Simulation summary

r²SCAN predicts that an Ag interstitial defect (Ag_{i}) in Ta5N6 in P6_3/mcm has a partial charge on silver from Bader analysis of 0.58 e, a local magnetic moment on Ag of 0 μ_B, a relaxation volume of 11.2 Å^3 and a shortest Ag-N interatomic distance of 2.28 Å. r²SCAN predicts that an extra Ag atom in amorphous Zr2Al2O7 (charge -1, mean over cells' lowest sites) (remark: a learned potential made the glass; charge or spin leaves the guest in some cells) has a Bader partial charge of silver of 0.18 e and a total spin moment M_tot of 0.0 μ_B.